First-principles data

1. α-cristobalite SiO2(101) surface with 4.9 single silanol groups/nm², reaction Sn-O-H* + SiH3(NiPr2) → Sn-O-SiH3* + HNiPr2 (next cycle's ligand exchange; following O-H* + SnCl4 → O-SnCl3* + HCl and then O-SnCl3* + H2O → O-SnCl2(OH)* + HCl and then O-SnCl2(OH)* + H2O → O-SnCl(OH)2* + HCl and then O-SnCl(OH)2* + H2O → O-Sn(OH)3* + HCl; the grafted Sn is bonded to one O and one OH of the surface), simulation cell of area 1.63 nm²: RPBE//r2SCAN+rVV10 (remark: r2SCAN+rVV10 missed its lab check on barriers; a barrierless path may exist; other bonds change too; the starting surface has a lower form) ΔE‡_rev (adsorbed products → TS) 1.28 eV, maximum rise in energy from any state to a later one on the full reaction and desorption profile 0.81 eV
2. C dangling bond with three Si back-bonds and added NH2 near the SiO2 interface on the polar faces of 4H-SiC, 1.0 Å deep in 4H-SiC, interface 2, C-face (000-1) 4H-SiC/SiO2: hybrid DFT (HSE06) (remark: one site in one model; shallow levels aren't counted; a lower structure may be missing; its depth differs with its charge) q(EF = E_VBM), 4H-SiC 1 e, thermodynamically stable charge state with the Fermi level at the 4H-SiC CBM 0.00 e
3. GaN, complex formed by the H interstitial and In on the Ga site, total magnetic moment 1 μB for q = 0 and 0 μB for q = -1, metastable configuration at q = 0: HISS (remark: one charge is never the lowest (negative U); the pair isn't bound at some charges; such values missed their lab check) Franck–Condon shift dFC in charge state 0, from the geometry of charge state -1 0.90 eV, S (q = 0, from the q = -1 geometry) 21, effective vibrational quantum ħΩ at charge 0 along the generalized coordinate Q between charge states 0 and -1 38 meV, Franck–Condon shift dFC in charge state -1, from the geometry of charge state 0 1.14 eV, S (q = -1, from the q = 0 geometry) 24, effective vibrational quantum ħΩ at charge -1 along the generalized coordinate Q between charge states 0 and -1 45 meV
4. the reaction HiPr-amd* → iPr-amd* + H* on Al-terminated NiAl(100), HiPr-amd: N,N'-diisopropylacetamidine, iPr-amd: N,N'-diisopropylacetamidinate: harmonic transition-state theory on optB88-vdW//rev-vdW-DF2 (remark: the same calculation in rev-vdW-DF2 missed its lab check on barriers) log10 k_fwd (s⁻¹) at 200 °C 5.2, log10 k_fwd (s⁻¹) at 300 °C 6.8, log10 k_fwd (s⁻¹) at 400 °C 7.9, lg(k_rev/s⁻¹) at 300 °C, site-normalised, unit coverages -0.9, log10 of the reactive uptake coefficient per gas-surface collision at T = 300 °C 0.0